Computed values

compound & case & functional & remark & result \\
\hline
P_In point defect close to the Al2O3/InP(001) interface, In-terminated on the InP side & 3.0 Å into the InP from interface 1, the upper cation-terminated (001) face of InP against Al2O3, at a site bonded to 4 P & DFT-r2SCAN & one site in one model; a metastable level in HSE06; includes a wider rearrangement of the stack; the same calculation in HSE06 missed its lab check & transition level above valence band of InP (+2/+1) 0.59 eV \\
amorphous GaZnO_x (Ga/Zn = 1/2) & Ga atom (neighbours O at 1.86, 1.88, 1.89, 2.01 and 2.04 Å; nearest metal Ga at 2.84 Å; 4.55 Å from the defect) at an O vacancy (charge +1; the missing O was bonded to 1 Ga and 2 Zn; nearest metals Ga at 1.6 Å, Zn at 1.9 Å, Zn at 2.1 Å, Ga at 2.9 Å and Zn at 3.4 Å) & HSE06 on r²SCAN geometries & a learned potential made the glass; this form is never the stable one in HSE06 & net s spin on the atom (in its PAW sphere) 0.004 electrons; net p spin on the atom (in its PAW sphere) 0.005 electrons; net d spin on the atom (in its PAW sphere) 0.001 electrons \\